Calculations on the (010) ScInAlN$_{3}$ surface (space group C2/c, monoclinic) (d$_{slab}$ = 9.3 Å) with r2SCAN yield an E$_{surf}$ of 2.25 J/m^2.
Calculations on the (010) Ti$_{2}$ZnGe$_{3}$ surface (space group Amm2, orthorhombic) (d$_{slab}$ = 7.3 Å) with PBEsol (remark: doubtful: the cells may differ in a second way, such as a distortion that only some of them made, so their differences needn't come from the stated change) yield an E$_{surf}$ of 2.03 J/m^2.
Calculations on the (010) ordered In$_{0.5}$Ga$_{0.5}$P surface (space group Cm, monoclinic) (d$_{slab}$ = 4.0 Å) with r2SCAN+SOC (remark: doubtful: it includes the strain energy of another functional's geometry) yield an E$_{surf}$ of 0.62 J/m^2.
With LDA, we obtain for the (10$\bar{1}$0) Pb$_{5}$CdS$_{6}$ surface (space group P$\bar{3}$m1, trigonal) (d$_{slab}$ = 10.7 Å) (remark: doubtful: it includes the strain energy of another functional's geometry) an E$_{surf}$ of 0.59 J/m^2.
With PBEsol, we obtain for the (110) Ni$_{8}$P surface (space group I4/mmm, tetragonal) (d$_{slab}$ = 10.3 Å) an E$_{surf}$ of 2.70 J/m^2.
Calculations on the (10$\bar{1}$1) Ru$_{2}$IrO$_{6}$ surface (space group P$\bar{3}$m1, trigonal) (d$_{slab}$ = 11.2 Å) with r2SCAN yield an E$_{surf}$ of 0.94 J/m^2.
With PBEsol, we obtain for the (100) Ag$_{4}$In$_{5}$ surface (space group C2/m, monoclinic) (d$_{slab}$ = 10.0 Å) an E$_{surf}$ of 0.64 J/m^2.
With SG4, we obtain for the (10$\bar{1}$0) Sc$_{3}$O surface (space group R$\bar{3}$c, rhombohedral) (d$_{slab}$ = 8.1 Å) (remark: doubtful: it includes the strain energy of another functional's geometry) an E$_{surf}$ of 1.38 J/m^2.
Calculations on the (100) ScB$_{4}$ surface (space group P4/mbm, tetragonal) (d$_{slab}$ = 10.4 Å) with HSE06 (remark: doubtful: it includes the strain energy of another functional's geometry) yield an E$_{surf}$ of 2.63 J/m^2.
With HSE12s, we obtain for the (100) TiRh$_{2}$ surface (space group Pnma, orthorhombic) (d$_{slab}$ = 10.5 Å) (remark: doubtful: it includes the strain energy of another functional's geometry) an E$_{surf}$ of 2.65 J/m^2.
Calculations on the (100) surface of Ba2ScO4 (space group I4/mmm) (4.1 Å film) with HSE06 (remark: doubtful: it includes the strain energy of another functional's geometry) yield an E$_{surf}$ of 0.66 J/m^2.
With HSE06, we obtain for the (001) surface of Ti5MnIr6 (space group P2/m) (13.2 Å film) (remark: not the ground state; doubtful: it includes the strain energy of another functional's geometry) an E$_{surf}$ of 2.19 J/m^2.